DFT results

crystal & space group & case & measured & functional & remark & calculated energy gap [eV] \\
\hline
Ta2W3Ge2Si8 & Fmm2 & - & - & PBEsol & - & 0.00 \\
BaCaRu2O6 & I-42m, no. 121 & on the lattice of SrCaRu2O6 & - & PBEsol & - & 0.00 \\
Ga2AlAs3 & Imm2, no. 44 & +4.5% biaxial strain in the (001) plane, other dimensions held & - & HSE06@PBE & - & 0.72 \\
LaAuIn & P-62m, no. 189 & - & - & PBE & - & 0.00 \\
HfZrGe4Si2O16 & C2/m & -2.25% biaxial strain in the (001) plane, other dimensions held & - & HSE06@PBE & - & 3.90 \\
beta-NaS & - & +2% biaxial strain in the (0001) plane & - & r2SCAN & - & 1.75 \\
TaSbO5 & Pm, no. 6 & - & - & GW (G0W0 from PBE) & - & 2.71 \\
TeMoO6 & - & sheet, +3% biaxial strain in its plane & - & PBEsol & doubtful: the gap is so narrow that the bands may be crossed or inverted & 0.05 \\
Sr2FeCoO6 & P4/mmm & - & - & PBE+U & - & 0.00 \\
AuGaSeTe & P-6m2, no. 187 & at 1 GPa & - & PBE+D3 & - & 0.00 \\
NbMoSi4 & Cmme, no. 67 & - & - & optB88-vdW & - & 0.00 \\
Cu2SnMoSe6 & R3, no. 146 & - & - & r2SCAN & - & 0.00 \\
ordered Cs0.5Na0.5I & P-3m1, no. 164 & on the lattice of CsInI2 & - & HSE06@PBE & - & 4.26 \\
Zn2GeSe3 & P3m1, no. 156 & on the lattice of Zn2GeS3 & - & rSCAN & - & 0.51 \\
γ-InSe & - & -3% uniaxial strain along [0001] & unstrained InSe (rhombohedral, R3m): band gap 1.32 eV (indirect) & HSE06@PBE & doubtful: a single step from semilocal orbitals may not be sound here & 0.40 \\
orthorhombic tridymite (SiO2) & C2221 & - & SiO2 (hexagonal, P3121): band gap 8.9 eV (direct) & HSE06 & - & 7.29 \\
Bi2FeAlO6 & R3 & - & - & LDA & - & 0.99 \\
SrSc2ZrO6 & R32, no. 155 & - & - & PBE0 & - & 5.39 \\
Pt2Si & P-62m, no. 189 & +3% uniaxial strain along [1-100] & - & PBEsol & - & 0.00 \\
TiO2 & Pnma, no. 62 & - & TiO2 (phase not stated): band gap 3.2 eV (bulk) & B3LYP & - & 5.05 \\
Zr2Ag & I4/mmm & - & - & LAK & - & 0.00 \\
AgReO4 & I41/a & +3.6% biaxial strain in the (100) plane, other dimensions held & - & HSE06@PBE & - & 4.08 \\
tetragonal BaTiO3 & - & -1% uniaxial strain along [001] & unstrained BaTiO3 (tetragonal, P4mm): band gap 3.2 eV & GW (G0W0 from PBEsol) & - & 3.39 \\
FeCoPdNi & Pmmm, no. 47 & -3% uniaxial strain along [100] & - & PBE+D2 & - & 0.00 \\